Computed values

r²SCAN predicts that the RuAl(110)/O-terminated α-quartz SiO2(0001) coincidence interface with Cu substituted on Al sites (most favorable segregation site, 1 solute per 1.26 nm², supercell with 10:6 surface cells, rotation angle 0°, in-plane strains in SiO2 of 1.1% and -1%) (remark: an idealized interface, with no sites tried inside the SiO2; the partner has distorted; may not be fully relaxed; the host has moments that may be an artifact; the interface was relaxed in a higher electronic state) has a minimum Cu-O distance from the solute of 1.99 Å, a minimum Cu-Al distance from the solute of 2.46 Å, a minimum Cu-Ru distance from the solute of 2.46 Å, a Bader charge on the Cu solute atom of 0.06 e and a Voronoi volume VV of solute Cu of 17.1 Å^3.